[hybrid DFT (HSE06)] low quartz (SiO₂), complex formed by a fluorine interstitial defect and a fluorine interstitial defect, charge -1, spin 1/2, about C1 symmetry, nucleus: Si with 4 O at 1.60 to 1.66 Å, 1.66 Å from the atom with the most spin (remark: this charge is never the stable one; HSE06, which gave the structure, may spread the hole too far): site spin magnetisation (Voronoi-cell integration) = 0.000 electrons, l = 0 projected spin population in the atom's PAW sphere = -0.002 electrons, N_p↑ − N_p↓ in the atom's PAW sphere = -0.004 electrons, d-projected spin magnetization within the atom's PAW sphere = 0.003 electrons
[r2SCAN on HSE06 geometries] ferroelectric orthorhombic HfO₂, aluminum dopant on a hafnium site, charge +1, spin 1, about C1 symmetry, nucleus: Hf with 7 O at 2.08 to 2.22 Å, 2.16 Å from the atom with the most spin (remark: a lower, rearranged state exists; the electron may be partly the host's own): site spin magnetisation (Voronoi-cell integration) = -0.013 electrons
[DD-PBE0 on HSE06 geometries] 4H-SiC, complex formed by an arsenic dopant on a silicon site and an oxygen interstitial defect, 4H polytype, charge 0, spin 1/2, on the quasi-cubic site of Si, about C1 symmetry, nucleus: C with 4 Si at 1.86 to 1.88 Å, 1.86 Å from the atom with the most spin (remark: this charge is never the stable one; probably depends on the cell's size): site spin magnetisation (Voronoi-cell integration) = 0.025 electrons
[DD-PBE0 on HSE06 geometries] β-Si₃N₄, complex formed by a germanium dopant on a silicon site and an oxygen dopant on a nitrogen site, charge 0, spin 1/2, on the N site with 3 Si at a mean 1.73 Å, about Cs symmetry, nucleus: Si with 4 N at 1.71 to 1.74 Å, 2.9 Å from the atom with the most spin, mean of 2 alike (remark: this charge is never the stable one): site spin magnetisation (Voronoi-cell integration) = 0.001 electrons
[DD-PBE0 on HSE06 geometries] zinc-blende GaAs in F-43m, interstitial N, charge 0, spin 1/2, about C2v symmetry, nucleus: Ga with 1 N at 1.92 Å and 3 As at 2.42 to 2.56 Å, 3.01 Å from the atom with the most spin, mean of 2 alike: site spin magnetisation (Voronoi-cell integration) = 0.014 electrons
[DD-PBE0 on HSE06 geometries] diamond cubic Si, substitutional gold dopant, charge 0, spin 1/2, about C1 symmetry, nucleus: Au with 4 Si at 2.38 to 2.44 Å, part of the defect, 2.44 Å from the atom with the most spin (remark: not the lowest state that a search found; the ground state is unsure): site spin magnetisation (Voronoi-cell integration) = 0.160 electrons
[r2SCAN on HSE06 geometries] zircon-type HfSiO₄, oxygen divacancy, charge -3, spin 1/2, about C1 symmetry, nucleus: Hf with 6 O at 2.19 to 2.68 Å and 1 Hf at 3.06 Å, with the most spin: site spin magnetisation (Voronoi-cell integration) = 0.421 electrons
[PBEsol on HSE06 geometries] sinoite (Si₂N₂O), complex formed by a fluorine dopant on an oxygen site and a silicon-site vacancy, charge -1, spin 1, about C1 symmetry, nucleus: Si with 1 O at 1.62 Å and 3 N at 1.68 to 1.74 Å, 1.68 Å from the atom with the most spin: site spin magnetisation (Voronoi-cell integration) = 0.007 electrons